Calculated properties

When FrAt (space group No. 221) is calculated with r²SCAN+rVV10, the E_form is -1.6 eV atom⁻¹.
When a ZnIr2S4(311) slab (space group No. 227) is calculated with r2SCAN meta-GGA (remark: may be polar), the surface energy σ is 1.2 J m⁻².
We ran r²SCAN+U, at the ground state's structure on Li2SrSiO4 (space group No. 121) and found that its estimated depth of the Ce³⁺ 5d level below the conduction band edge is 1.57 eV.
We ran r2SCAN meta-GGA on Sc2V2C3 (space group No. 12) and found that its total magnetic moment per atom is 0.0 μB/atom.